Computed values

orthorhombic Cu2SnSiO6 (Pmm2, #25); rVV10 (remark: not the ground state); mean atomic volume 12 Å³/atom
Heusler ZrPd2Al (Fm-3m, #225), ε_biax = +2% in the (001) plane; v2-sregTM; density of states N(E) averaged over approximately EF ± 0.2 eV 0.686 states/eV per atom; Fermi velocity averaged over the Fermi surface 3.768 10⁵ m/s
rhombohedral Zr2Cu3Ga (R-3m, #166); PBEsol; single-crystal elastic constant C13 91.24 GPa; single-crystal elastic constant C33 224.1 GPa; single-crystal elastic constant C44 60.58 GPa; maximum atom-resolved spin moment 0.524 μB; isotropic Poisson ratio (VRH) 0.299; longitudinal wave speed cL in a polycrystal 5.213 km s⁻¹
orthorhombic Ca2SnSe2S (Imm2, #44), +2.25% (001) biaxial strain, out-of-plane dimension fixed; HSE06; calculated direct gap Eg,dir 1.919 eV
CaZnN (P42/mmc); r2SCAN; calculated band gap 0.0 eV
Sc4FeRu3 (Im-3m); WC; net spin moment 0.2 Bohr magnetons per atom
trigonal ScTlGeCl6 (P312, #149); PBEsol (remark: doubtful); electron band mass 3.21 mₑ
KZn2AlO4 (I-42m); LDA; heat of formation -2.2 eV/atom